{"formula": "monoclinic La4Pd2Au5", "sg": "P2/m, no. 10", "xc": "r2SCAN", "absorption of a small sphere in water (400 to 700 nm) [μm²/μm³]": 21, "absorption of a small sphere in water (700 to 1350 nm) [μm²/μm³]": 7.5}